{"compound": "Nb3Al2C", "space_group": "P4132", "system": "neutral Nb vacancy, Nb-rich", "method": "r2SCAN", "unrelaxed formation energy [eV]": 4.22}
{"compound": "TiCr₂LiSe₆", "space_group": "#164", "system": "neutral Cr vacancy (V_Cr), at the Cr-rich extreme", "method": "r2SCAN+rVV10", "unrelaxed formation energy [eV]": 4.25}
{"compound": "Pd₂MgCa₂", "space_group": "#71", "system": "neutral Ca vacancy (V_Ca), at the Ca-rich extreme", "method": "r2SCAN", "unrelaxed formation energy [eV]": 2.53}
{"compound": "InCa₂N", "space_group": "#63", "system": "neutral Ca vacancy (V_Ca), 4c site (0, 0.28, 0.25), under Ca-rich conditions", "method": "r2SCAN", "unrelaxed formation energy [eV]": 5.77}
{"compound": "Cu2Sc2O5", "space_group": "Pna21", "system": "neutral Sc vacancy, site 4a at 0.21 0.28 0.39, Sc-rich", "method": "r2SCAN", "unrelaxed formation energy [eV]": 13.33}
{"compound": "Th3P4-type Zr₃N₄", "system": "neutral Zr vacancy (V_Zr), at the Zr-rich extreme", "method": "r2SCAN", "unrelaxed formation energy [eV]": 11.70, "change of net moment [μB]": 0.0}
{"compound": "MoBa₂O₅", "space_group": "#33", "system": "neutral Mo vacancy (V_Mo), at the Mo-rich extreme", "method": "r2SCAN", "unrelaxed formation energy [eV]": 17.47}
{"compound": "TiBaSi₃O₉", "space_group": "#188", "system": "neutral Si vacancy (V_Si), at the Si-rich extreme", "method": "r2SCAN", "unrelaxed formation energy [eV]": 16.10, "change of net moment [μB]": 2}